## CaCr₂O₆ [C2/m, monoclinic]
mBEEF results
hole mass (harmonic mean over directions): 1.546 m_e
largest spin moment on one atom: 1.123 μB

## Cs₂PdTe₂ [Pbam, orthorhombic]
PBEsol results
hole mass (harmonic mean over directions): 1.679 m_e
shear modulus (Hill average): 6.44 GPa
Young's modulus (Hill average): 17.66 GPa
Poisson's ratio (Hill average): 0.372
longitudinal speed of sound in a polycrystal: 2.353 km/s
transverse speed of sound in a polycrystal: 1.063 km/s

## Cs₂NiPdC₄N₄Br₂ [I4/mmm, tetragonal]
optPBE-vdW results
hole mass (harmonic mean over directions): 0.962 m_e
largest spin moment on one atom: 1.463 μB
energy of mixing from CsNiC2N2Br and CsPdC2N2Br in the I4/mmm structure: -22.11 meV/atom

## BaSn₂O₃ [C2/c, monoclinic]
r²SCAN+D3(BJ) results
hole mass (harmonic mean over directions): 0.714 m_e

## ordered W₀.₅Mo₀.₅S₁.₅Se₀.₅ [Pm, monoclinic]
rev-vdW-DF2 results
hole mass (harmonic mean over directions): 0.781 m_e

## ordered Cd₀.₂₅Mg₀.₅Zn₀.₂₅Te [Pmm2, orthorhombic]
HSE06 results
hole mass (harmonic mean over directions): 0.327 m_e
energy of mixing from CdZn3Te4 and CdMg3Te4 in the Pmm2 structure: 6.475 meV/atom

## Mg₂SnGe₂O₈ [C2/m, monoclinic]
WC results
hole mass (harmonic mean over directions): 2.815 m_e

## SrCaMo2O8 [I-4]
r2SCAN results
remark: doubtful
hole mass (harmonic mean over directions): 2.340 m_e

## Bi₃SbP₄S₄ [P1, triclinic]
r²SCAN+D3(BJ) results
hole mass (harmonic mean over directions): 0.358 m_e

## AsSBr [P2₁/m, monoclinic]
LDA results
hole mass (harmonic mean over directions): 1.202 m_e

## In4TaNb3O16 [C2]
r2SCAN results
hole mass (harmonic mean over directions): 3.194 m_e
energy of mixing from InTaO4 and InNbO4 in the C2 structure: -0.328 meV/atom

## Sr6IrRhC6P4N2 [Pm]
PBEsol results
remark: doubtful: the gap is so narrow that the bands may be inverted
hole mass (harmonic mean over directions): 0.645 m_e